SrTiO₃ with an amorphous structure, reaction Ti-O + H2 → Ti-H + H-O of one molecule with one Ti-O bond, at a representative 1.74 Å Ti–O bond, attacked Ti coordinated by 5 O, leaving O by 1 Ti and 3 Sr at 111°, 127° and 142° to the bond by transition-state theory on r2SCAN+rVV10 (remark: not checked against measurements; a learned potential made the glass; other bonds change too; may be several orders of magnitude too high; the search is unsure in glasses with a metal; reducing the cations instead may be far more favourable; the attacked bond doesn't fully break; no tunnelling or back reaction) → log10 of the rate per bond in s⁻¹ (in equilibrium with the gas at 1 bar, 25 °C) -21.0
Al₂SiO₅ with an amorphous structure, reaction Al-O + HCl → Al-Cl + H-O of one molecule with one Al-O bond, single representative site, r(Al–O) = 1.81 Å, 4 O on the attacked Al, 1 Si + 2 Al on the leaving O, angles to the bond 112°/122° by transition-state theory on r2SCAN+rVV10 (remark: not checked against measurements; a learned potential made the glass; other bonds change too; may be several orders of magnitude too high; the search is unsure in glasses with a metal; no tunnelling or back reaction) → log10 of the rate per bond in s⁻¹ (in equilibrium with the gas at 1 bar, 25 °C) -27.7
amorphous CaMgSi2O6, reaction Si-O + HF → Si-F + H-O of one molecule with one Si-O bond, at one 1.67 Å bond picked as typical, with the attacked Si bonded to 4 O, and the leaving O to 2 Si and 1 Ca at angles of 88° and 111° to the bond by transition-state theory on r2SCAN+rVV10 (remark: not checked against measurements; a learned potential made the glass; other bonds change too; the search is unsure in glasses with a metal; rough, as the saddle's unstable mode wasn't resolved; no tunnelling or back reaction) → log10 of the rate per bond in s⁻¹ (in equilibrium with the gas at 1 bar, 400 °C) 1.5, log10 of the rate per bond in s⁻¹ (in equilibrium with the gas at 1 bar, 900 °C) 3.2
hydrogenated amorphous silicon, with 10% H (modelled as H12Si108), reaction Si-H + HCl → Si-Cl + H2 of one molecule with one Si-H bond, at one 1.49 Å bond picked for a low transition state, with the attacked Si bonded to H at 1.49, Si at 2.34, Si at 2.36 and Si at 2.37 Å, and the leaving H to 1 Si by transition-state theory on r2SCAN+rVV10 (remark: not checked against measurements; a learned potential made the glass; other bonds change too; some cells of the glass have a lower form; may be several orders of magnitude too high; the highest of 3 saddles; a higher saddle may lie on the way; no tunnelling or back reaction) → log10 of the rate per bond in s⁻¹ (in equilibrium with the gas at 1 bar, 25 °C) -7.9
ZrSiO₄ with an amorphous structure, reaction Si-O + H2 → Si-H + H-O of one molecule with one Si-O bond, single typical site, bond length 1.65 Å, target Si coordination: 4 O, leaving O coordination: 1 Si and 2 Zr, angles to the bond at O: 98°, 139° by transition-state theory on r2SCAN+rVV10 (remark: not checked against measurements; a learned potential made the glass; the search is unsure in glasses with a metal; the attacked bond doesn't fully break; no tunnelling or back reaction) → log10 of the rate per bond in s⁻¹ (in equilibrium with the gas at 1 bar, 400 °C) -12.5, log10 of the rate per bond in s⁻¹ (in equilibrium with the gas at 1 bar, 900 °C) -4.3